DFT results

Crystal & Space group & Case & measured & Functional & Remark & Result \\
\hline
FeRuP4 & P2/m & - & - & DFT-HSE06 & - & theoretical energy gap 1.13 eV \\
Na3Mg2Cd4P5 & R-3m & - & - & DFT-HSE06 & - & theoretical minimum vertical gap between the valence and conduction bands 0.84 eV \\
double perovskite Ba2NiMoO6 & Fm-3m & - & - & r2SCAN+U & - & rigidity modulus 77 GPa; Young's modulus 195 GPa \\
hexagonal ZnIn$_2$S$_4$ & P3m1, trigonal & - & ZnIn2S4 (phase not stated): band gap 2.2 eV & r2SCAN+rVV10 & - & theoretical energy gap 0.54 eV \\
KI & Cmcm, orthorhombic & - & KI (NaCl type, Fm-3m): formation enthalpy -327.6 kJ/mol (298 K) & DFT-PBE & - & formation energy per atom -1.45 eV atom⁻¹ \\
Ra2AcBiO6 & Fm-3m & - & - & r2SCANh & - & magnetic moment per atom 0.00 μB per atom \\
Co3Fe2GeO8 & R3m & - & - & r2SCAN+U & - & volume 10.5 Å^3/atom \\
Li$_2$(H$_2$PO$_4$)$_2$·H$_2$O & P1, triclinic & - & - & r2SCAN+D4 & - & ρ$_{calc}$ 2.09 g/cc; E$_{hull}$ (compound itself excluded from the hull) 47 meV per atom \\
Pd$_2$SeS$_3$ & P2$_1$, monoclinic & - & - & r2SCAN+rVV10 & - & magnetic moment per atom 0.00 μB per atom \\
Lu$_3$O$_4$Cl & Cmcm, orthorhombic & - & - & DD-r2SCANH with spin-orbit coupling & - & theoretical energy gap 6.91 eV \\
Ca$_2$InF$_7$ & Aem2, orthorhombic & - & - & DFT-r2SCAN & - & theoretical minimum vertical gap between the valence and conduction bands 5.42 eV \\
pseudowollastonite-type SrSiO$_3$ & - & - & - & r2SCAN0 & - & theoretical energy gap 7.55 eV \\
CaSnO$_2$(OH)$_2$ & P2$_1$/c, monoclinic & - & - & DFT-PBE & - & magnetic moment per atom 0.00 μB per atom \\
Mn3SeS2 & Immm & - & - & DFT-HSE06 & - & formation energy per atom -1.11 eV atom⁻¹ \\
Gd3B2N4 & Immm & - & - & DFT-r2SCAN & - & rigidity modulus 102 GPa; Young's modulus 254 GPa \\
Ac$_2$Te$_2$ClF & P4/nmm, tetragonal & - & - & DFT-HSE06 & - & theoretical minimum vertical gap between the valence and conduction bands 1.65 eV \\
SCl$_3$F$_3$ & I$\bar{4}$, tetragonal & - & - & r2SCAN+D4 & - & ρ$_{calc}$ 2.16 g/cc \\
NaLuOsH6 & F-43m & - & - & DFT-r2SCAN & - & ρ$_{calc}$ 7.88 g/cc; E$_{hull}$ (compound itself excluded from the hull) -106 meV per atom; cohesive energy of the solid 3.62 eV atom⁻¹ \\
NaMnO$_2$ & I$\bar{4}$2d, tetragonal & - & NaMnO2 (β, Pmmn): density 4.2 g/cm³ & DFT-r2SCAN & - & ρ$_{calc}$ 3.82 g/cc; cohesive energy of the solid 4.38 eV atom⁻¹ \\
CeMg$_5$As$_4$ & P$\bar{3}$m1, trigonal & - & - & DFT-r2SCAN & - & volume 22.4 Å^3/atom \\
Co$_3$MnO$_4$ & Pmn2$_1$, orthorhombic & - & - & r2SCAN+U & - & site magnetic moment (max.) 3.96 Bohr magnetons; magnetization 0.48 T; lowest energy among non-FM spin configurations, referenced to FM -90 meV per magnetic atom \\
Hg$_3$MnS$_2$F$_6$ & P$\bar{3}$m1, trigonal & - & - & r2SCAN+rVV10 & the magnetic order is undecided & magnetic moment per atom 0.00 μB per atom \\
NaSbF$_6$ & R$\bar{3}$, rhombohedral & - & - & DFT-HSE06 & - & magnetic moment per atom 0.00 μB per atom \\
YNiSb & R$\bar{3}$m, rhombohedral & spin-restricted & - & DFT-r2SCAN & - & formation energy per atom -0.84 eV atom⁻¹ \\
PdPtI4 & C2/c & - & - & r2SCAN+rVV10 & - & volume 31.8 Å^3/atom \\
CaPdCl$_4$ & P$\bar{4}$2$_1$m, tetragonal & - & - & DFT-HSE06 & - & theoretical energy gap 1.87 eV \\
NaTaWO$_6$ & I4/mmm, tetragonal & - & - & DFT-r2SCAN & - & formation energy per atom -2.62 eV atom⁻¹ \\
(SCl$_3$)(BCl$_4$) & R3m, rhombohedral & - & - & r2SCAN+rVV10 & - & ρ$_{calc}$ 1.98 g/cc; E$_{hull}$ (compound itself excluded from the hull) 33 meV per atom; cohesive energy of the solid 2.76 eV atom⁻¹ \\
LuMn$_2$P$_2$ & I4/mmm, tetragonal & - & - & DFT-r2SCAN & - & formation energy per atom -0.89 eV atom⁻¹ \\
Mn$_2$CrN$_4$ & Fd$\bar{3}$m, cubic & - & - & DFT-r2SCAN & - & site magnetic moment (max.) 2.84 Bohr magnetons; magnetization 1.36 T; abs((N_↑ − N_↓)/(N_↑ + N_↓)) at E$_F$ 85 %; lowest energy among non-FM spin configurations, referenced to FM 37 meV per magnetic atom \\
Cr3GaN & P-4m2 & - & - & DFT-r2SCAN & - & volume 12.5 Å^3/atom \\
TiCrAl & Imma, orthorhombic & - & - & DFT-PBE & - & magnetic moment per atom 0.00 μB per atom \\